DFT results

DFT (PBEsol) gives Mn3Ga (space group P63/mmc) (at 2 GPa) (remark: not the ground state) a volume per atom of 11.2 Å³/atom. rev-vdW-DF2 predicts that Cu3PO4 (copper(I) phosphate) (space group No. 164) has a volume per atom of 11.5 Å³/atom. HLE17 gives ZrSn2S4Se2 (space group No. 12) (+1.5% biaxial strain in the (001) plane) a calculated lowest direct bandgap of 0.787 eV. GW (G₀W₀@r2SCAN) predicts that HRhS2 (space group No. 31) has an E_onset (α = 10 μm⁻¹) of 1.601 eV, a power reflection coefficient at 589 nm of 45.52 %, a refractive index at 589 nm of 3.757, an imaginary refractive index (589 nm) of 2.226, a refractive index at 193 nm of 1.711 and an imaginary refractive index (193 nm) of 1.425.